First-principles data

CuK2P (Cmcm, orthorhombic) by PBEsol, at 300 K with vibrations -> mean atomic volume at room temperature from the PBEsol functional with lattice vibrations 26.06 A^3/atom